Computed values

Experiment gives V (bcc, Im-3m) a work function of 4.3 eV (photoelectric emission). When body-centered cubic vanadium(111) (12.0 Å film) is calculated with PBEsol, the workfunction is 3.89 eV.
When a neutral Ag vacancy (next to 6 Ag and 6 Cu) in Ag6Cu5Al (Amm2) (36-atom cell) is calculated with HSE06, the electronic DOS in a window of about ±0.4 eV centered on the Fermi energy is 0.254 states/eV per atom.
When Ti$_{4}$NbCN$_{4}$ (I4/mmm) is calculated with PET-OMAD-S (machine-learned potential) (remark: without LO-TO splitting), the highest phonon wavenumber at q = 0 (without LO–TO splitting) is 681 cm⁻¹.
When ordered Mg$_{0.2}$Hg$_{0.4}$Zn$_{0.4}$Te (R3m) is calculated with PET-OMAD-S (machine-learned potential), the C$_{44}$ is 11.81 GPa, the VRH Poisson's ratio is 0.349, the v$_{L}$ (polycrystal) is 3.086 km s⁻¹, the isotropic aggregate V$_{S}$ is 1.486 km s⁻¹ and the θ$_{D}$ from elastic constants is 157.2 K.
When rock-salt tin telluride is calculated with HSE06 (remark: doubtful: the cells may differ in a second way, such as a distortion that only some of them made, so their differences needn't come from the stated change), the calculated E$_{gap}$ (HOMO-LUMO) is 0.107 eV.
We ran AM05 on a Ni dopant on a Fe site in iron monoboride (Cmcm) (1 in 12) (remark: doubtful: the result may owe much to the strain of another method's geometry) and found that its net μ$_{spin}$ per cell is 15.49 μ_B and its maximum site-projected spin moment is 1.557 μ_B.
We ran r²SCAN on CrPdP(10$\bar{1}$0) (P$\bar{6}$2m) (21.9 Å film) and found that its workfunction is 4.36 eV.
When the (101) surface of La5Ag4Al (P4/mmm) (11.0 Å film) is calculated with LDA (remark: doubtful: it includes the strain energy of another functional's geometry), the E$_{surf}$ is 1.16 J/m2.